Calculated properties

HSE06 hybrid DFT gives the (010) surface of BaGa2Ge2 [Cmcm] (10.7 Å film) a work function of 3.48 eV.
HSE06 hybrid DFT gives the (101) surface of Th2Ge [I4/mcm] (4.6 Å film) a work function of 3.33 eV.
DFT (PBEsol) predicts that the (001) surface of Ru4Ni3 [C2/m] (22.8 Å film) has a work function of 4.80 eV.
r2SCAN meta-GGA gives the (110) surface plane of HfTiNbSn [No. 99] (9.9 Å slab) a work function of 4.40 eV.
vdW-DF3-opt1 predicts that the (100) surface plane of TaMo₂Si₆ [No. 12] (5.9 Å slab) has a work function of 5.07 eV.
HSE06 hybrid DFT gives the (100) surface of Fe3PtNi3 [I4mm] (5.1 Å film) (remark: doubtful: the cells may differ in a second way, such as a distortion that only some of them made, so their differences needn't come from the stated change) a work function of 4.30 eV.
HISS predicts that the (101̄0) surface plane of WCo₄Al [No. 164] (8.0 Å slab) has a work function of 4.55 eV.
DFT (PBEsol) predicts that a (110)-oriented slab of TbPd₂Sn (film thickness ~10 Å) has a work function of 3.27 eV.
r²SCAN+SOC gives the (311) surface plane of L12 AuCu₃ [No. 221] (5.6 Å slab) a work function of 4.71 eV.
DFT (PBEsol) predicts that the (001) surface plane of MoRh₂ [No. 62] (16.4 Å slab) has a work function of 4.36 eV.
r2SCAN meta-GGA gives the (101) surface of Ti4CuBi2 [I4/mcm] (8.7 Å film) a work function of 3.81 eV.
HSE06 hybrid DFT predicts that the (110) surface plane of ScAg₈Zn₂ [No. 12] (7.9 Å slab) has a work function of 4.22 eV.
r2SCAN meta-GGA gives the (100) surface plane of Fe₃Pt₂Ni [No. 12] (6.4 Å slab) a work function of 4.93 eV.
MS-B86bl predicts that the (110) surface plane of MoPt₃ [No. 47] (4.5 Å slab) has a work function of 5.28 eV.
r2SCAN meta-GGA gives a (001)-oriented slab of TaPt₂ (t ≈ 10 Å, outermost Pt atoms replaced with Ag) a work function of 4.92 eV.
HSE06 hybrid DFT predicts that a substitutional Ga impurity at the Si site (Ga_Si) in a sheet of InSiTe₃ (sublattice concentration 1/6) has a work function of 5.64 eV.
HSE06 hybrid DFT predicts that the (001) surface plane of Au₂GeSb [No. 59] (14.8 Å slab) (remark: doubtful) has a work function of 4.69 eV.
r2SCAN meta-GGA predicts that the (110) surface of Sc2HfIr3 [P4/mmm] (8.8 Å film) has a work function of 4.25 eV.
r2SCAN meta-GGA predicts that the (010) surface plane of ScZnSn [No. 62] (8.6 Å slab) has a work function of 4.29 eV.
HSE06 hybrid DFT gives a (112̄0)-oriented slab of titanium sesquioxide (t ≈ 8 Å, outermost O atoms replaced with Se) a work function of 4.66 eV.
DFT (PBEsol) gives the (11-20) surface of HfAuZn4 [P6/mmm] (8.6 Å film) a work function of 4.37 eV.
r2SCAN meta-GGA gives a (100)-oriented slab of Sc₂PdSi₂ (~13 Å thick, indexed on the ordered crystal's axes) a work function of 3.66 eV.
HSE06 hybrid DFT predicts that the (010) surface of CaPdGe [P21/c] (11.4 Å film) has a work function of 3.53 eV.
BEEF-vdW gives a (001)-oriented slab of MnAl₂Ge (~8 Å thick, indexed on the ordered crystal's axes, outermost Al replaced by In) a work function of 4.43 eV.